First-principles data

Q: What does PBEsol+SOC give for Al₃Mo₂Cu in P4/mmm (biaxially strained by +2% in the (001) plane)?
A: The density of electronic states g(E) within roughly 0.2 eV on either side of the Fermi level is 0.563 states/eV per atom, the strain energy per atom is 8.898 meV atom⁻¹ and the mean in-plane stress σ_∥ (positive = tensile) is 4.756 GPa.

Task: estimate the DFT (LDA) result for PbMn₂SeTe₂ in P3m1 (remark: not the ground state).
Answer: density of electronic states g(E) within roughly 0.2 eV on either side of the Fermi level 0.393 states/eV per atom, spin polarization near the Fermi level -66.12 % and highest spin moment of any atom 4.541 μB

Task: estimate the vdW-DF3-opt1 result for TiO in P-62m (+0.75% biaxial strain in the (0001) plane) (remark: doubtful: the average over energy may be far from the value at the Fermi level itself, and can even change the other way).
Answer: density of electronic states g(E) within roughly 0.2 eV on either side of the Fermi level 0.155 states/eV per atom

Q: What does EV93 give for NbV₅ in Cmmm (biaxially strained by -1% in the (001) plane)?
A: The density of electronic states g(E) within roughly 0.2 eV on either side of the Fermi level is 1.686 states/eV per atom.

Task: estimate the DFT (r2SCAN) result for B11 TiAu (uniaxial [001] strain of -1.6%).
Answer: density of electronic states g(E) within roughly 0.2 eV on either side of the Fermi level 0.502 states/eV per atom, avg. Fermi velocity v_F 4.144 10⁵ m/s, strain energy per atom 1.642 meV atom⁻¹ and uniaxial stress (tension positive) -1.932 GPa

Task: estimate the DFT (LDA) result for MnRuBr₆ in C2/m.
Answer: density of electronic states g(E) within roughly 0.2 eV on either side of the Fermi level 0.830 states/eV per atom, spin polarization near the Fermi level -12.28 % and highest spin moment of any atom 4.138 μB

Task: estimate the DFT (r2SCAN) result for YCd₃ in Cmcm (at a pressure of 2 GPa).
Answer: density of electronic states g(E) within roughly 0.2 eV on either side of the Fermi level 0.508 states/eV per atom

Task: estimate the DFT (r2SCAN) result for A15 Ta3Au in Pm-3n (-1.2% uniaxial strain along [110]).
Answer: density of electronic states g(E) within roughly 0.2 eV on either side of the Fermi level 1.370 states/eV per atom, strain energy per atom 1.098 meV atom⁻¹ and uniaxial stress (tension positive) -1.817 GPa

Q: What does DFT (r2SCAN) give for TcAgF₆ in R3̄?
A: The density of electronic states g(E) within roughly 0.2 eV on either side of the Fermi level is 1.710 states/eV per atom.

Task: estimate the DFT (r2SCAN) result for Pd5AuBi4 in Immm (at 8 GPa).
Answer: density of electronic states g(E) within roughly 0.2 eV on either side of the Fermi level 0.407 states/eV per atom

Task: estimate the LDA (VWN) result for TiCo in Pm-3m (-3.6% uniaxial strain along [111]).
Answer: density of electronic states g(E) within roughly 0.2 eV on either side of the Fermi level 1.337 states/eV per atom and avg. Fermi velocity v_F 3.291 10⁵ m/s

Task: estimate the DFT-PBEsol result for IrAg₂Ni in I4/mmm (lattice parameters set to IrCo₂Ni values).
Answer: density of electronic states g(E) within roughly 0.2 eV on either side of the Fermi level 1.293 states/eV per atom, avg. Fermi velocity v_F 2.502 10⁵ m/s and highest spin moment of any atom 0.000 μB

Q: What does hybrid DFT (HSE06) give for Pb₂NbTaO₆ in P4/mmm?
A: The density of electronic states g(E) within roughly 0.2 eV on either side of the Fermi level is 0.278 states/eV per atom.

Q: What does MN12-SX give for Pt₃PdIn₂ in P4/mmm?
A: The density of electronic states g(E) within roughly 0.2 eV on either side of the Fermi level is 0.344 states/eV per atom.

Task: estimate the DFT-PBEsol result for FeZn7 in Fm-3m.
Answer: density of electronic states g(E) within roughly 0.2 eV on either side of the Fermi level 0.336 states/eV per atom, spin polarization near the Fermi level -26.13 % and highest spin moment of any atom 1.976 μB

Q: What does DFT (r2SCAN) give for FeGeAl in I4mm?
A: The density of electronic states g(E) within roughly 0.2 eV on either side of the Fermi level is 0.190 states/eV per atom, the avg. Fermi velocity v_F is 5.482 10⁵ m/s, the spin polarization near the Fermi level is 99.98 % and the highest spin moment of any atom is 1.303 μB.